| formula | symmetry | system | method | remark | result |
|---|---|---|---|---|---|
| α-cristobalite SiO2(101) with 4.9 single silanols per nm² | - | surface O atom (bonded to H and Si, and to Hf of the adsorbate; 0.1 Å below the adsorbate-free surface's top heavy atom) beside the adsorbed product of the step O-Hf(NEtMe)3* + H → O-Hf(NEtMe)2* + HNEtMe (earlier: Hf(NEtMe)4 binds at O-H and loses NEtMe as HNEtMe), coverage 0.61 per nm² | r2SCAN ΔSCF on r2SCAN+rVV10 geometries | its lab check passed, but had no case like this; the product may have lower forms | O 1s BE shift from the substrate line (initial-state part only) 1.17 eV |
| pristine α-Al2O3(0001) | - | O atom (bonded to H and C) of intact adsorbed acetic acid, coverage 0.73 per nm² | r2SCAN ΔSCF on r2SCAN+rVV10 geometries | at best metastable, as a reacted form is lower | O 1s BE shift from the substrate line (initial-state part only) 4.38 eV |
| InGaZnO4 | P2/m | point defect Ir_{Ga}, Ga and Zn ordered in rows, charge +2, atom: O with 1 Ir at 1.84 Å, 2 Zn at 2.08 to 2.09 Å and 1 Ga at 2.39 Å, 1.8 Å from the defect | r2SCAN ΔSCF | such values missed their lab check | initial-state component of the oxygen 1s XPS chemical shift, referenced to the same crystallographic site in the defect-free host 2.64 eV |
| hydroxylated m-HfO2(-111) with terminal and bridging OH coverages of 2.3 and 2.3 nm⁻² | - | surface O atom (bonded to Mo of the adsorbate; accepting an H bond from O; 1.4 Å above the adsorbate-free surface's top heavy atom) beside the adsorbed product of the step O-H* + MoF6 → O-MoF5* + HF, coverage 0.76 per nm² | r2SCAN ΔSCF on r2SCAN+rVV10 geometries | its lab check passed, but had no case like this; the product may have lower forms | O 1s BE shift from the substrate line (initial-state part only) 1.80 eV |
| bare Si(100), with buckled dimers (p(2×2)) | - | O atom (bonded to C; O-C 1.15 Å; one of 2 alike) of intact adsorbed Co(CO)3(NO), coverage 0.85 per nm² | r2SCAN ΔSCF on r2SCAN+rVV10 geometries | not checked against measurements | initial-state term of ΔEB(O 1s) relative to O attached to C in Co(CO)3(NO) gas -0.07 eV |